## gadolinium-doped wurtzite Al₀.₆₇Sc₀.₃₃N (12.5% of cation sites), zero external stress, random alloy modelled by one Al₂₆Sc₁₆Gd₆N₄₈ SQS, no domain walls
DFT (LDA) results
remark: the same calculation in r2SCAN+rVV10 missed its lab check
piezoelectric charge constant d33: 39.1 pm/V
piezoelectric charge constant d31: -14.7 pm/V
piezoelectric charge constant d15: -3.0 pm/V
d33,f (clamped film, along c): 16.60 pm/V

## amorphous InGaZnO₄ quenched at 270 K/ps, O atom (neighbours Ga at 1.86 Å (which has 4 O), Zn at 2.05 Å (4 O), In at 2.18 Å (6 O), In at 2.36 Å (6 O); 2.58 Å from the defect) at an O vacancy (charge 0; the missing O was bonded to 1 In, 2 Ga and 1 Zn; nearest metals In at 1.2 Å, Ga at 1.7 Å, Ga at 2.3 Å, Zn at 2.6 Å and In at 3.6 Å)
r2SCAN ΔSCF results
remark: not checked against measurements; a learned potential made the glass
core-electron binding energy shift ΔCEBE of O 1s from the O mean in the defect-free film: 0.48 eV

## gaseous MnCl(CO)⁺, cation of: carbonylchloromanganese
ωB97M-V//ωB97X-D3(BJ) results
spin multiplicity of the ground state: 6

## Si₀.₅Ge₀.₅(100)-(2×1) with one Cl per dimer atom, etch step (*Si)2(*SiCl)GeCl + H(g) → (*Si)2GeHCl + *SiCl• (H• breaking the Ge-Si dimer bond, from the Ge side), 1.22 nm² cell, Ge site starting with one 2.16 Å bond to Cl and 2.40, 2.41 and 2.46 Å bonds to Si
RPBE//r2SCAN+rVV10 results
remark: not checked against measurements; one random arrangement of the alloy
ΔE_rxn (separated reactants → product, most favourable site found): -0.84 eV

## Si-I, rhenium in an interstitial position (Reᵢ), total spin moment of 1 μB in the 0 charge state and 2 μB in the -1 charge state
DFT-r2SCAN results
remark: the spin is unsure
configuration coordinate displacement ΔQ for the 0/-1 transition: 0.44 amu^½ Å
max. atomic displacement, 0/-1: 0.02 Å

## the gas-phase dissociation RuO2Br → RuO2 + Br
PBE0-D3(BJ)//ωB97X-D3(BJ) results
remark: not checked against measurements
energy required to break the bond at T = 0 K: 2.87 eV

## a-Si₃N₄ surface bearing 4.3 NH₂ groups and 4.3 NH groups per nm², reaction HexSH → C6H13S* + H* (by S-H scission, opening one of the surface's Si-N bonds; HexSH = hexanethiol), cell footprint 1.16 nm²
r2SCAN+rVV10 results
remark: this method missed its lab check on barriers; its edge-sharing tetrahedra may be unusually reactive; one patch of a glass that a learned potential made; the slab has a lower form
reaction barrier from the adsorbed state: 0.74 eV
transition-state level, with the zero of energy at the separated reactants: -0.12 eV

## bare C54-phase TiSi₂(001), Ru atom (bonded to 4 O, and to Si of the surface) of intact adsorbed RuO4, 0.64 nm⁻² coverage
PBEsol ΔSCF on r2SCAN+rVV10 geometries results
remark: its lab check passed, but had no case like this; the thin slab distorts; the surface is metastable, as it has a lower form; partly dissociated, with a bond stretched by over 18%; its calibration, in a metal, may not carry over; at best metastable, as a reacted form is lower; a bond of the surface opens; less sure for a transition metal in a compound
Ru 3d5/2 binding energy (referenced to the Fermi level, calibrated to one measured line): 279.79 eV

## surface reaction cyclo[C(CH₂CH₃)(O)CHCHCHCH](ads) → cyclo[C(CH₂CH₃)(O)CHCCHCH](ads) + H(ads) on Ir(211)
rev-vdW-DF2 results
transition-state C–H bond length for the bond being broken: 1.59 Å
ν_imag of the transition state (magnitude, slab frozen): 889 1/cm
total net Bader charge of the adsorbed species in the TS geometry: -0.67 e
ZPE correction to the forward barrier: -0.19 eV

## e + SiFBr₂ → Br + SiFBr+ + 2e (dissociative ionization, gas phase)
ωB97M-V//ωB97X-D3(BJ) results
remark: not checked against measurements
thermodynamic energy threshold E_thr at 0 K: 11.75 eV

## gas-phase reaction Al(CH3CH(CH2)CH3)F2 → Al(CH3)F2 + CH3CHCH2
r2SCAN+rVV10//PBE0-D3(BJ) results
remark: the same calculation in ωB97M-V missed its lab check on main-group barriers
enthalpy of activation at 298 K for a single step: 127.7 kJ mol⁻¹

## reaction Ni(iPr-amd)* + H* → Ni* + HiPr-amd* on Si-terminated NiSi2(111), HiPr-amd: N,N'-diisopropylacetamidine, iPr-amd: N,N'-diisopropylacetamidinate
optB88-vdW//rev-vdW-DF2 results
remark: this method puts whole depositions too far uphill
reaction energy for separately adsorbed reactants and products: 0.73 eV

## a shorted capacitor of wurtzite AlN (0001) between Si-ended NiSi2(001) electrodes, 8 cation planes thick, fluorite-type NiSi2 strained to fit the film, abrupt single-domain model
RPBE on r2SCAN+rVV10 geometries results
remark: the same calculation in r2SCAN+rVV10 missed its lab check; an electrode reconstructed; includes any change in the interface's bonding
n-type SBH difference between polarization states (away from minus toward the electrode): -0.71 eV

## hydrolytic cleavage by liquid water of the Si–O bond in Si(NH₂)₃-OSiH₃ (a molecular model of SiO_xN_y), +3 explicit H2O, pure H2O, associative
ωB97M-V/SMD//B3LYP-D4 results
remark: this method missed its lab check
electronic energy of INT3 (adduct) relative to the separated reactants: -64.1 kJ mol⁻¹
electronic energy of the fourth transition state relative to the separated reactants (Si-O forms): -15.7 kJ/mol
E_rel of intermediate 4 (adduct, electronic energy, zero at isolated reactants): -89.4 kJ mol⁻¹
ΔEel(TS5, Si–O cleavage) vs. separated reactants: -33.9 kJ mol⁻¹
electronic energy of the product complex relative to the isolated reactants: -87.7 kJ mol⁻¹

## TiAl3-type HfGa₃
RPBE results
remark: not checked against measurements
ρ₀λ product along a (constant mean free path approximation): 14.6 ×10⁻¹⁶ Ω m²
resistivity–mean free path product for transport along c, constant-λ approximation: 16.7 ×10⁻¹⁶ Ω m²
direction-averaged ρ₀λ product (constant mean free path approximation): 15.3 ×10⁻¹⁶ Ω m²

## conversion of H₃PO₄ and SiH(SiH₃)₃ to P(O)(OH)₂(OSiH(SiH₃)₂) and SiH₄ in aqueous medium, pure water as a continuum only, non-dissociated solutes at 1 mol/L
r2SCAN-D4/SMD//B3LYP-D4 results
remark: checked against only a few measurements
Gibbs free energy change for the reaction at 25 °C: -47.1 kJ mol⁻¹